Computed values

compound, symmetry, case, method, result
Li2SrSnTe2Se2, Fmm2, -, r²SCAN, lowest optical phonon at the zone centre (negative if imaginary) 59.28 cm⁻¹; mean electronic relative permittivity 6.132; long-wavelength refractive index (mean over directions) 2.476
Al2InNSb2, "Cm, monoclinic", keeping the InGa2NSb2 lattice, r²SCAN, lowest optical phonon at the zone centre (negative if imaginary) 26.05 cm⁻¹